First-principles data

At the r2SCAN0 level, BeHB2O4(OH) (P1) shows a net spin moment of 0.00 μ_B/atom.
At the r2SCAN level, Li2MnTeSe (P42mc) shows a net spin moment of 0.00 μ_B/atom.